First-principles data

[r²SCAN+rVV10] Ba3AsCl3 (Pm-3m): B_0 = 31 GPa
[LDA] Re2B (Fddd, no. 70): B_0 = 415 GPa
[r²SCAN+rVV10] CaCs4I6 (R-3c, no. 167): B_0 = 12 GPa
[r2SCAN] W8Al3N16 (R-3m, no. 166): B_0 = 326 GPa
[r2SCAN] Th7Ge2Si11 (Pm): B_0 = 107 GPa
[r2SCAN] Nb2MoO8 (Cm): B_0 = 145 GPa
[r2SCAN] Ba3V6O19 (P1, no. 1): B_0 = 54 GPa
[r²SCAN+rVV10] BiLaGeO6 (P312, no. 149): B_0 = 143 GPa
[r2SCAN] Mn2HfO6 (P-31m): B_0 = 241 GPa
[r2SCAN] Pd13Si2 (P-1, no. 2): B_0 = 162 GPa
[r2SCAN] BeMn (Pm-3m, no. 221): B_0 = 147 GPa
[r²SCAN+rVV10] PbO2 (P-3m1, no. 164): B_0 = 63 GPa [observed: PbO2 (P42/mnm): bulk modulus 170 GPa]